crystal & theory & remark & energy relative to bcc [meV atom⁻¹] \\
\hline
fcc niobium & DFT (PBEsol) & doubtful: it includes the strain energy of another functional's geometry & 344.4 \\